Calculations on a Mn substitutional on Ga in GaN (net spin moment: 4 μB for charge 0, 5 μB for charge -1) with HISS (remark: such values missed their lab check) yield an emission bandwidth at 0 K for electron capture by a center of charge 0 of 0.56 eV and a luminescence band width at 0 K for capture of a hole by the defect with charge -1 of 0.46 eV. Calculations on the surface reaction CH3N(CH2)CH2O* + O* ⟶ CH3N(CH2)CHO* + OH* on the Cu(111) slab with r²SCAN+rVV10//rev-vdW-DF2 (remark: the same calculation in rev-vdW-DF2 missed its lab check) yield an activation barrier from reactants adsorbed at infinite separation of 0.68 eV. Calculations on MoOCl4* → MoOCl3* + Cl* on Mo(110) already carrying 5.3 × 10¹⁴ NH/cm² (simulation cell of 1.12 nm² in the surface plane) with harmonic transition-state theory on r²SCAN+rVV10//rev-vdW-DF2 (remark: the same calculation in rev-vdW-DF2 missed its lab check on clean surfaces' barriers; the layer rearranges into a higher form than its reference, and a lower one may exist; no saddle, as the path falls straight to the products; may be too fast, as any rise to the separated fragments isn't counted) yield a log10(reaction probability per collision from the gas) at 300 °C, site blocking by the layer ignored of 0.0. With HISS, we obtain for an O vacancy with 2 N in place of 2 O beside it near the interface of amorphous SiO2 on amorphous InGaZnO4 (1.2 Å into the amorphous InGaZnO4 from interface 2) (remark: one site in one model; includes a wider rearrangement of the stack; a lower structure may be missing; not checked against measurements) an E_pass (N2 and O2 molecular references, < 0 if exothermic) at EF = E_midgap of amorphous InGaZnO4 of 8.03 eV. With optB88-vdW//r²SCAN+rVV10, we obtain for tris(acetylacetonato)iridium adsorbed on a full inhibitor layer of (dimethylamino)trimethylsilane (bound by SiMe3(NMe2) + H* → SiC3H9* + C2H7N; 0.7 per nm²) on amorphous SiO2 with a methylated surface, used as a model of SiOCH, having 2.8 Si-CH3 and 1.4 OH per square nanometer (lateral cell area: 1.45 nm²) (remark: not checked against measurements; crowded by its periodic images; one patch of a glass that a learned potential made; the slab may have a lower form) a molecular adsorption energy, E(surface + molecule) − E(surface) − E(molecule) of -1.43 eV. With PBE0-D3(BJ)//ωB97X-D3(BJ), we obtain for an intermediate of the gas-phase silylation RhCl(CO)2 + SiH2Cl2 → Rh(SiHCl2)(CO)2 + HCl (singlet, whose only reacting bonds are the old Rh-Cl and the new Rh-Si) (remark: not checked against measurements) a relative enthalpy ΔH at 298 K (isolated reactants taken as zero) of -89.7 kJ mol⁻¹. With LAK on r²SCAN geometries, we obtain for a Zn atom (bonded to 3 O; to 4 O without the defect; 2.67 Å from the defect) at an O vacancy holding two H (charge +2; as one H on metal and a hydroxyl; the missing O was bonded to 2 In and 2 Zn; nearest metals In at 2.0 Å, Zn at 2.2 Å, In at 2.4 Å, Zn at 2.7 Å and Zn at 3.1 Å) in amorphous oxide with a metal composition of In:Ga:Zn = 3:1:1 (remark: such values missed their lab check; a learned potential made the glass) a ⁶⁷Zn C_Q of 51.9 MHz. With scalar-relativistic r²SCAN, we obtain for the N + Hg system (two neutral atoms in free space) (lowest of the calculated electronic states) a highest occupied orbital eigenvalue εH at 1.1 Å of -5.06 eV, a highest occupied orbital eigenvalue εH at 1.2 Å of -5.20 eV, a highest occupied orbital eigenvalue εH at 1.3 Å of -5.30 eV, a highest occupied orbital eigenvalue εH at 1.4 Å of -5.35 eV, a highest occupied orbital eigenvalue εH at 1.5 Å of -5.33 eV and a highest occupied orbital eigenvalue εH at 1.6 Å of -5.27 eV. With DD-RSH-CAM, we obtain for a Ru substitutional on Si in Si2ON2 (Cmc21, No. 36) (remark: a further charge may be stable; the carriers may be the host's own; a charge may not be stable) a most positive stable charge state of 2 e and a lowest thermodynamically stable charge state of -4 e. With DFT (PBEsol), we obtain for a Zr substitutional on Ga in GaAs (q = +1) (remark: from a small supercell, whose images affect the defect strongly) an on-site IFC of Zr (isotropic) of 12.5 eV/Å². Calculations on Sn on C's site in 4H-SiC (P63mc) (4H polytype, hexagonal (h) C site, charge +2, no free-carrier scattering, 1e20 defects/cm³, 300 K, relaxation-time approximation) with r²SCAN + T-matrix and Boltzmann transport (remark: this method missed its lab check on dopants that give free carriers; the defect's scattering is probably a little low; rough, as its electronic state depends on the k-points) yield a 50% accumulation frequency of the lattice thermal conductivity of 2.4 THz and a mean free path below which phonons carry 50% of the heat of 390 nm. With PBEsol on r²SCAN+rVV10 geometries, we obtain for a shorted capacitor of wurtzite AlN (0001) between Ni(111) electrodes (8 cation planes thick, fcc Ni strained to fit the film, abrupt single-domain model) (remark: the same calculation in r2SCAN+rVV10 missed its lab check; includes any change in the interface's bonding) a switching-induced shift of the electron injection barrier (P away from minus toward the electrode) of -0.23 eV. With ωB97X-D3(BJ), we obtain for gaseous IrH(PF3)⁺ (doublet, cation of: hydrido(trifluorophosphine)iridium) a Hirshfeld charge of the iridium atom of 0.53 e, a Hirshfeld charge of the hydrogen atom of 0.05 e, a q_Hirshfeld(PF3) of 0.43 e, a net Hirshfeld spin population at the Ir site of 0.98, a net Hirshfeld spin population at the H site of 0.00 and a Hirshfeld spin population on the trifluorophosphine ligand of 0.02. With transition-state theory on optB88-vdW//r²SCAN+rVV10, we obtain for the reaction [C5H7O2]* + MoOF4 → F* + [C5H7O2]MoOF3* at a full inhibitor layer of acetylacetone (enol) (bound by Hacac → C5H7O2* + ½ H2; 3.4 per nm²) on bare TiN(100) (1.78 nm² cell, gas at 10 Pa) (remark: not checked against measurements; each molecule is taken to wait as the bound ion; its electronic state is in doubt; the adsorbed precursor is ionized, so this holds only at about one per cell; the product can fall back, so it assumes a further step that takes 1 s; with estimated vibrations) a log10(net TOF / s⁻¹) at 250 °C, without competing reactions of -10.0, a log10(net TOF / s⁻¹) at 400 °C, without competing reactions of -8.8 and a log10(net TOF / s⁻¹) at 550 °C, without competing reactions of -9.6. With DFT (r2SCAN), we obtain for an O atom (bonded to 3 Ga and 1 Zn; 3.32 Å from the defect) at an O vacancy (charge 0; the missing O was bonded to 3 Ga; nearest metals Ga at 1.4 Å, Ga at 1.6 Å, Ga at 3.3 Å, Zn at 3.3 Å and Zn at 3.3 Å) in amorphous oxide with a metal composition of In:Ga:Zn = 1:3:2 (remark: such values missed their lab check; a learned potential made the glass) a C_Q (e²qQ/h) of ¹⁷O of -3.22 MHz and an EFG tensor asymmetry of 0.19. With r²SCAN ΔSCF on r²SCAN+rVV10 geometries, we obtain for a surface Al atom (bonded to 4 O; 3.4 Å below the adsorbate-free surface's top heavy atom) beside intact adsorbed MoF6 on amorphous Al2O3 bearing 7.2 OH groups per square nanometer (at a coverage of 0.90/nm²) (remark: its lab check passed, but had no case like this; one small patch, and a learned potential made the glass; the surface is metastable, as it has a lower form; includes a rearrangement of the slab; at best metastable, as a reacted form is lower; a bond of the surface opens) a ΔEB(Al 2p3/2) relative to the substrate line of 0.75 eV, an Al 2p3/2 BE shift from the substrate line (initial-state part only) of 0.63 eV and a relaxation contribution to the Al 2p3/2 chemical shift with respect to the substrate peak of 0.12 eV.